[MACE-MPA-0 (machine-learned potential)] Mn₂FePtPd₂ [P4mm] (remark: not the ground state): shear modulus (Hill average) = 62.02 GPa, Young's modulus (Hill average) = 164.5 GPa, elastic constant C11 = 220.1 GPa, elastic constant C12 = 93.24 GPa, elastic constant C13 = 148.2 GPa, elastic constant C33 = 220.3 GPa
[r²SCAN] La₂AgSi [Fm-3m] (remark: doubtful: differences from other cells or methods may come from unequal k-meshes, smearings or other settings): shear modulus (Hill average) = 21.65 GPa, Young's modulus (Hill average) = 58.09 GPa, elastic constant C11 = 84.90 GPa, elastic constant C12 = 49.10 GPa, elastic constant C44 = 24.59 GPa